Computed values

UFe4Si4 (I4/m) (+1.2% biaxial strain in the (001) plane) was studied in DFT (PBEsol) (remark: not the ground state; doubtful), where its d_min(U–first shell) equals 3.028 Å.
Cs2UO2Cl4 (C2/m) was studied in r2SCAN meta-GGA (remark: doubtful: two programs disagree under PBEsol), where its d_min(U–first shell) equals 1.781 Å and its longest U bond length in the first coordination shell equals 1.781 Å.